Computed values

rhombohedral TlCrF6 (R-3) by PBEsol → Voigt–Reuss–Hill shear modulus 21.89 GPa, E_VRH 52.19 GPa, C11 49.95 GPa, C12 0.44 GPa, C13 27.56 GPa, C33 71.61 GPa
monoclinic AuS (P2_1/c) by PET-MAD-S 1.6 (machine-learned potential) → Voigt–Reuss–Hill shear modulus 20.85 GPa, E_VRH 54.31 GPa, ν_VRH 0.303, longitudinal wave velocity of the polycrystalline aggregate 2.843 km/s, transverse elastic wave velocity in the polycrystal 1.512 km/s, Debye temperature (elastic) 182.8 K
tetragonal Ti3Fe4Sn (P4/mmm) by SevenNet-l3i5 (machine-learned potential) → Voigt–Reuss–Hill shear modulus 63.31 GPa, E_VRH 172.2 GPa, C11 317.2 GPa, C12 149.0 GPa, C13 156.8 GPa, C33 287.0 GPa
CsKMgPb (P21/m) by PBEsol → Voigt–Reuss–Hill shear modulus 6.12 GPa, E_VRH 15.58 GPa, ν_VRH 0.272, longitudinal wave velocity of the polycrystalline aggregate 2.233 km/s, transverse elastic wave velocity in the polycrystal 1.250 km/s, Debye temperature (elastic) 118.5 K
trigonal Nb2RhCu3Al2 (P3m1) by PET-OMat-S (machine-learned potential) → Voigt–Reuss–Hill shear modulus 67.78 GPa, E_VRH 177.2 GPa, C11 239.4 GPa, C12 115.4 GPa, C13 95.30 GPa, C33 290.1 GPa
orthorhombic Hf2AlSi2 (Immm) by PET-OMat-S (machine-learned potential) → Voigt–Reuss–Hill shear modulus 69.85 GPa, E_VRH 179.4 GPa, ν_VRH 0.284, longitudinal wave velocity of the polycrystalline aggregate 5.169 km/s, transverse elastic wave velocity in the polycrystal 2.838 km/s, Debye temperature (elastic) 367.4 K
orthorhombic NaGaSe2 (Ibam) by PET-OMat-S+D3(BJ) (machine-learned potential) → Voigt–Reuss–Hill shear modulus 15.83 GPa, E_VRH 40.92 GPa, ν_VRH 0.293
monoclinic YSc2In2N5 (C2/c) by MACE-MPA-0 (machine-learned potential) → Voigt–Reuss–Hill shear modulus 107.6 GPa, E_VRH 267.5 GPa, Γ-point frequency of the computational cell's topmost phonon branch 571.4 cm-1, configurational energy (Imm2 ordering taken as zero) -13.46 meV/atom, ν_VRH 0.243, longitudinal wave velocity of the polycrystalline aggregate 7.142 km/s
tetragonal Ti2Fe2Co2AlGa (P-4m2), on the lattice of Ti2Fe2Ir2AlGa by r2SCAN → Voigt–Reuss–Hill shear modulus 108.9 GPa, E_VRH 256.6 GPa, C11 278.8 GPa, C12 58.45 GPa, C13 61.80 GPa
tetragonal In2GaAl2As5 (I-4m2), on the lattice of In2GaAl2Sb5 by PBEsol → Voigt–Reuss–Hill shear modulus 24.70 GPa, E_VRH 50.55 GPa, C11 52.42 GPa, C12 -2.85 GPa, C13 3.74 GPa, C33 44.90 GPa
TaRu7 (Fm-3m) by SevenNet-0 (machine-learned potential) → Voigt–Reuss–Hill shear modulus 28.08 GPa, E_VRH 81.42 GPa, C11 302.9 GPa, C12 255.2 GPa, C44 31.30 GPa, ν_VRH 0.450
tetragonal RuAu3Al4 (P4/mmm) by MACE-MPA-0 (machine-learned potential) → Voigt–Reuss–Hill shear modulus 22.63 GPa, E_VRH 64.55 GPa, C11 200.5 GPa, C12 91.59 GPa, C13 142.3 GPa, C33 157.4 GPa